Q: What does DFT (PBEsol) give for Ag6GaSn [Pmm2]?
A: The volume is 17.3 Å³ per atom.